compound; space group; system; theory; remark; result
tetragonal InAgLa4 (110); P4/mmm; 8.3 Å film; hybrid DFT (HSE06); doubtful: it includes the strain energy of another functional's geometry; surface energy per unit area 0.69 J/m2
monoclinic V2CaO5; P2_1/m; -; CAM-B3LYP; doubtful; theoretical largest gap near EF 6.869 eV
SrCaCu4O6; Pmm2; -; SevenNet-0 (machine-learned potential); -; formation energy -1.37 eV atom⁻¹
tetragonal Ag4Pd5Mg (101); P4/mmm; 12.3 Å film; HISS; doubtful: it includes the strain energy of another functional's geometry; surface energy per unit area 1.29 J/m2
chalcopyrite CdGeAs2; I-42d; Nb substituting for Cd, 1 in 10; r²SCAN+D3(BJ); -; "net spin magnetic moment per cell 1.074 Bohr magnetons; maximum spin magnetic moment on a single atom 0.661 Bohr magnetons"
orthorhombic Sn2Zn2Sr3; Immm; neutral Sn_i, 35-atom cell, from the pure elements; DFT (r2SCAN); -; ΔEf 0.39 eV
orthorhombic AlYN2; Pna2_1; -; optB88-vdW; -; hole effective mass mh* harmonically averaged over directions 1.043 m_0
RbLiHgF6; P312; -; DFT (PBEsol); -; frequency of the lowest Γ-point optical mode (negative values denote imaginary frequencies) -105.2 cm^-1
tetragonal In2AgPSe2; I-4m2; Bi_Se, 1 in 10; r²SCAN+D3(BJ)-ATM; -; "net spin magnetic moment per cell 1 Bohr magnetons; maximum spin magnetic moment on a single atom 0.299 Bohr magnetons"
monoclinic ordered Mg2Si0.25Ge0.75O4; Pm; -; DFT (PBEsol); -; theoretical E_gap 3.70 eV
monoclinic Al6PAs3Sb2; Pm; neutral P_As (site 1 of 3), 24-atom cell, from the pure elements; PET-OMat-S (machine-learned potential); -; ΔEf -0.21 eV
WNiSi; -; (001) film, about 10 Å thick (on the ordered crystal's own axes), with Mo for the outermost W; hybrid DFT (HSE06); -; work function 4.43 eV